With DFT-HSE06, we obtain for a nearest-neighbor Sc<sub>Zr</sub>–Nb<sub>Zr</sub> pair in monoclinic ZrO<sub>2</sub> (charge -1, spin 1/2, about C1 symmetry, nucleus: Zr with 7 O at 2.04 to 2.29 Å, 3.41 Å from the atom with the most spin) (remark: hardly checked against measurements for such a metal; the isotropic part lacks core polarization) a ⁹¹Zr anisotropic hyperfine coupling constant b (A∥ = a + 2b) of 0.67 MHz.